Relaxed structures from a DFT study of the reaction O-H* + O-TiBr3* → (O)2TiBr2* + HBr (later ligand exchange; following O-H* + TiBr4 → O-TiBr3* + HBr; the grafted Ti is bonded to one O and one OH of the surface) on hydroxylated anatase TiO2(001), with 4.7 terminal OH per nm²

They can include metastable forms and reference structures, such as a clean host or a free molecule. Learned potentials proposed many of the starting structures, and made any amorphous part.

A slab (Br2H10O78Ti37), relaxed in r2SCAN+rVV10 with the first 63 atoms held:
127
Lattice="11.3252 0 0 0 11.3252 0 0 0 27.5" pbc="T T F"
H 8.209 0.358 6
H 1.219 0.565 6.51
H 5.074 3.08 6.616
O 7.602 0.597 6.709
H 11.316 2.146 6.725
O 0.296 0.587 6.818
O 3.492 0.589 6.821
H 3.692 1.567 6.768
H 7.426 2.144 6.76
O 11.254 3.138 6.788
O 4.137 3.077 6.883
O 7.269 3.125 6.881
O 0.017 5.879 7.621
O 3.733 5.895 7.627
O 7.56 5.909 7.598
O 11.28 9.149 7.622
O 3.805 9.166 7.598
O 7.571 9.197 7.658
Ti 11.31 4.165 8.206
Ti 3.755 10.856 8.22
Ti 7.536 10.867 8.233
Ti 3.772 4.221 8.28
Ti 7.527 4.213 8.252
Ti 11.322 10.812 8.269
Ti -0.001 7.499 8.414
Ti 3.772 7.538 8.405
Ti 7.549 7.511 8.417
O 5.666 11.151 8.643
O 1.909 3.917 8.657
O 9.411 4.004 8.693
O 9.453 11.131 8.65
O 5.644 4.198 8.778
O 5.663 7.532 8.775
O 9.434 7.519 8.785
O 1.884 7.566 8.78
O 1.871 10.9 8.752
O 3.765 3.738 10.233
O 7.541 3.722 10.218
O 11.323 3.737 10.187
O 7.551 11.246 10.197
O 11.315 11.25 10.237
O 3.781 11.277 10.204
O 3.774 7.502 10.328
O 7.546 7.479 10.333
O 11.324 7.494 10.337
Ti 1.874 3.714 10.639
Ti 9.431 3.734 10.633
Ti 5.655 11.305 10.639
Ti 9.438 11.298 10.65
Ti 5.659 3.75 10.664
Ti 1.887 7.501 10.727
Ti 5.658 7.518 10.728
Ti 9.437 7.509 10.728
Ti 1.89 11.271 10.658
O 1.876 1.839 11.058
O 5.665 1.846 11.059
O 9.434 1.844 11.06
O 1.883 5.615 11.093
O 5.657 5.631 11.125
O 9.435 5.617 11.103
O 1.894 9.389 11.119
O 5.66 9.404 11.093
O 9.427 9.398 11.096
O 1.896 11.289 12.644
O 5.667 11.296 12.624
O 9.42 11.292 12.632
O 1.87 3.719 12.672
O 5.661 3.73 12.694
O 9.44 3.726 12.681
O 1.895 7.503 12.693
O 5.646 7.524 12.688
O 9.429 7.51 12.685
Ti 1.894 9.406 13.034
Ti 5.658 9.418 13.028
Ti 9.424 9.413 13.022
Ti 1.889 1.843 13.101
Ti 5.662 1.849 13.101
Ti 9.433 1.858 13.097
Ti 1.881 5.589 13.111
Ti 5.654 5.606 13.122
Ti 9.427 5.596 13.117
O 3.776 9.436 13.432
O 7.542 9.398 13.424
O 11.321 9.413 13.405
O 3.776 1.836 13.536
O 7.557 1.826 13.529
O 11.319 1.806 13.524
O 3.759 5.621 13.549
O 11.322 5.638 13.54
O 7.541 5.623 13.558
O 1.871 1.614 15.047
O 5.681 1.579 15.038
O 1.882 9.424 14.98
O 5.66 9.421 14.988
O 9.435 9.41 14.968
O 9.442 1.646 15.067
O 1.872 5.805 15.09
O 9.448 5.837 15.07
O 5.635 5.887 15.066
Ti 7.546 9.387 15.345
Ti 11.32 9.407 15.309
Ti 3.773 9.432 15.351
Ti 0.002 1.398 15.499
Ti 3.776 1.418 15.522
Ti 7.545 1.389 15.509
Ti 3.771 6.087 15.523
Ti 7.541 6.062 15.538
Ti 11.314 6.074 15.514
O 0.005 7.759 16.08
O 3.729 7.76 16.114
O 7.557 7.776 16.142
O 11.307 11.049 16.099
O 7.589 11.052 16.126
O 3.763 11.041 16.157
O 3.813 2.481 16.901
O 7.504 5.026 16.94
O 0.031 2.379 17.038
O 7.52 2.46 16.993
H 3.864 3.472 17.012
H 7.449 4.034 17.025
O 3.8 5.038 17.024
O 11.283 5.138 17.086
H 8.017 2.264 17.801
H 3.283 5.225 17.822
Ti 11.318 3.741 18.153
Br 9.398 3.567 19.537
Br 1.915 3.864 19.538

A slab (Br2H10O78Ti37), relaxed in r2SCAN+rVV10 with the first 63 atoms held:
127
Lattice="11.3252 0 0 0 11.3252 0 0 0 27.5" pbc="T T F"
H 8.209 0.358 6
H 1.219 0.565 6.51
H 5.074 3.08 6.616
O 7.602 0.597 6.709
H 11.316 2.146 6.725
O 0.296 0.587 6.818
O 3.492 0.589 6.821
H 3.692 1.567 6.768
H 7.426 2.144 6.76
O 11.254 3.138 6.788
O 4.137 3.077 6.883
O 7.269 3.125 6.881
O 0.017 5.879 7.621
O 3.733 5.895 7.627
O 7.56 5.909 7.598
O 11.28 9.149 7.622
O 3.805 9.166 7.598
O 7.571 9.197 7.658
Ti 11.31 4.165 8.206
Ti 3.755 10.856 8.22
Ti 7.536 10.867 8.233
Ti 3.772 4.221 8.28
Ti 7.527 4.213 8.252
Ti 11.322 10.812 8.269
Ti -0.001 7.499 8.414
Ti 3.772 7.538 8.405
Ti 7.549 7.511 8.417
O 5.666 11.151 8.643
O 1.909 3.917 8.657
O 9.411 4.004 8.693
O 9.453 11.131 8.65
O 5.644 4.198 8.778
O 5.663 7.532 8.775
O 9.434 7.519 8.785
O 1.884 7.566 8.78
O 1.871 10.9 8.752
O 3.765 3.738 10.233
O 7.541 3.722 10.218
O 11.323 3.737 10.187
O 7.551 11.246 10.197
O 11.315 11.25 10.237
O 3.781 11.277 10.204
O 3.774 7.502 10.328
O 7.546 7.479 10.333
O 11.324 7.494 10.337
Ti 1.874 3.714 10.639
Ti 9.431 3.734 10.633
Ti 5.655 11.305 10.639
Ti 9.438 11.298 10.65
Ti 5.659 3.75 10.664
Ti 1.887 7.501 10.727
Ti 5.658 7.518 10.728
Ti 9.437 7.509 10.728
Ti 1.89 11.271 10.658
O 1.876 1.839 11.058
O 5.665 1.846 11.059
O 9.434 1.844 11.06
O 1.883 5.615 11.093
O 5.657 5.631 11.125
O 9.435 5.617 11.103
O 1.894 9.389 11.119
O 5.66 9.404 11.093
O 9.427 9.398 11.096
O 1.906 11.287 12.647
O 5.656 11.297 12.63
O 9.416 11.293 12.63
O 1.871 3.714 12.672
O 5.661 3.726 12.694
O 9.44 3.718 12.681
O 1.888 7.5 12.69
O 5.658 7.526 12.68
O 9.432 7.51 12.687
Ti 1.895 9.403 13.033
Ti 5.659 9.421 13.027
Ti 9.424 9.411 13.022
Ti 1.887 1.846 13.096
Ti 5.657 1.86 13.096
Ti 9.426 1.855 13.096
Ti 1.885 5.592 13.117
Ti 5.66 5.617 13.127
Ti 9.435 5.594 13.119
O 3.777 9.377 13.431
O 7.542 9.383 13.424
O 11.322 9.402 13.404
O 3.773 1.814 13.535
O 7.545 1.808 13.535
O 11.321 1.784 13.523
O 11.321 5.616 13.541
O 3.763 5.594 13.554
O 7.553 5.602 13.553
O 5.659 5.99 15.027
O 1.882 9.46 14.979
O 5.66 9.481 14.986
O 9.435 9.471 14.967
O 1.88 1.677 15.069
O 5.659 1.678 15.073
O 9.437 1.676 15.069
O 1.863 5.865 15.067
O 9.453 5.865 15.069
Ti 3.773 9.417 15.35
Ti 7.546 9.421 15.345
Ti 11.32 9.429 15.307
Ti 3.777 1.429 15.52
Ti 7.541 1.429 15.521
Ti 11.321 1.42 15.496
Ti 3.774 6.097 15.524
Ti 7.543 6.1 15.524
Ti 11.32 6.095 15.517
O 3.748 7.815 16.143
O 7.576 7.819 16.139
O 11.316 7.789 16.078
O 3.745 11.096 16.127
O 7.573 11.096 16.129
O 11.322 11.08 16.099
O 3.835 5.054 16.916
O 7.482 5.058 16.918
O 11.32 2.399 17.041
O 3.78 2.493 17.01
O 7.538 2.496 17.009
H 3.876 4.062 17.018
H 7.439 4.067 17.018
O 11.322 5.159 17.087
H 3.26 2.314 17.808
H 8.061 2.319 17.805
Ti 11.322 3.758 18.154
Br 1.922 3.651 19.536
Br 9.395 3.653 19.535

A slab (Br2H10O78Ti37), relaxed in r2SCAN+rVV10 with the first 63 atoms held:
127
Lattice="11.3252 0 0 0 11.3252 0 0 0 27.5" pbc="T T F"
H 8.209 0.358 6
H 1.219 0.565 6.51
H 5.074 3.08 6.616
O 7.602 0.597 6.709
H 11.316 2.146 6.725
O 0.296 0.587 6.818
O 3.492 0.589 6.821
H 3.692 1.567 6.768
H 7.426 2.144 6.76
O 11.254 3.138 6.788
O 4.137 3.077 6.883
O 7.269 3.125 6.881
O 0.017 5.879 7.621
O 3.733 5.895 7.627
O 7.56 5.909 7.598
O 11.28 9.149 7.622
O 3.805 9.166 7.598
O 7.571 9.197 7.658
Ti 11.31 4.165 8.206
Ti 3.755 10.856 8.22
Ti 7.536 10.867 8.233
Ti 3.772 4.221 8.28
Ti 7.527 4.213 8.252
Ti 11.322 10.812 8.269
Ti -0.001 7.499 8.414
Ti 3.772 7.538 8.405
Ti 7.549 7.511 8.417
O 9.453 11.131 8.65
O 5.666 11.151 8.643
O 1.91 3.917 8.657
O 9.411 4.004 8.693
O 5.644 4.198 8.778
O 5.663 7.532 8.775
O 9.434 7.519 8.785
O 1.884 7.566 8.78
O 1.871 10.9 8.752
O 3.765 3.738 10.233
O 7.541 3.722 10.218
O 11.323 3.737 10.187
O 7.551 11.246 10.197
O 11.315 11.25 10.237
O 3.781 11.277 10.204
O 3.774 7.502 10.328
O 7.546 7.479 10.333
O 11.324 7.494 10.337
Ti 1.874 3.714 10.639
Ti 9.431 3.734 10.633
Ti 5.655 11.305 10.639
Ti 9.438 11.298 10.65
Ti 5.659 3.75 10.664
Ti 1.887 7.501 10.727
Ti 5.658 7.518 10.728
Ti 9.437 7.51 10.728
Ti 1.89 11.271 10.658
O 1.876 1.839 11.058
O 5.665 1.846 11.06
O 9.434 1.844 11.06
O 1.883 5.615 11.093
O 5.657 5.632 11.125
O 9.435 5.617 11.103
O 1.894 9.389 11.119
O 5.66 9.404 11.093
O 9.427 9.398 11.096
O 1.892 11.289 12.646
O 5.656 11.293 12.616
O 9.431 11.294 12.629
O 1.871 3.729 12.671
O 5.662 3.734 12.695
O 9.441 3.732 12.681
O 1.901 7.502 12.691
O 5.659 7.522 12.693
O 9.42 7.512 12.688
Ti 1.896 9.409 13.034
Ti 5.659 9.417 13.029
Ti 9.424 9.415 13.023
Ti 1.882 1.847 13.103
Ti 5.657 1.838 13.104
Ti 9.431 1.853 13.102
Ti 1.889 5.593 13.111
Ti 5.66 5.596 13.117
Ti 9.43 5.593 13.112
O 3.777 9.449 13.433
O 11.322 9.423 13.405
O 7.542 9.456 13.427
O 11.321 1.83 13.525
O 3.764 1.857 13.531
O 7.554 1.852 13.531
O 11.321 5.658 13.541
O 3.773 5.638 13.555
O 7.546 5.645 13.555
O 5.659 1.476 14.999
O 1.866 1.591 15.047
O 9.452 1.587 15.045
O 1.882 9.365 14.98
O 5.661 9.364 14.988
O 9.436 9.377 14.968
O 1.879 5.783 15.09
O 5.659 5.797 15.101
O 9.439 5.781 15.093
Ti 7.547 9.404 15.347
Ti 11.321 9.388 15.308
Ti 3.774 9.401 15.352
Ti 3.776 1.384 15.508
Ti 7.542 1.384 15.508
Ti 11.321 1.379 15.502
Ti 3.776 6.051 15.535
Ti 7.542 6.055 15.535
Ti 11.321 6.055 15.511
O 3.745 7.719 16.118
O 7.579 7.724 16.114
O 11.316 7.732 16.081
O 11.323 11.023 16.097
O 3.746 11.001 16.154
O 7.572 11.002 16.156
O 3.838 2.454 16.877
O 7.481 2.458 16.874
O 11.318 2.36 17.042
H 3.875 3.443 17.006
H 7.44 3.447 17.003
O 3.782 5.006 17.04
O 7.532 5.01 17.04
O 0 5.12 17.087
H 3.249 5.178 17.83
H 8.074 5.176 17.826
Ti 11.322 3.726 18.155
Br 1.923 3.781 19.539
Br 9.395 3.791 19.537
